Computed values

[r²SCAN+U] Ba2YMoO6 (P2_1/c): magnetisation μ0M = 0.078 T
[DFT (r2SCAN)] Cs2MnRhH6 (P-3m1): magnetisation μ0M = 0.064 T, spin polarisation P(EF) = 32 %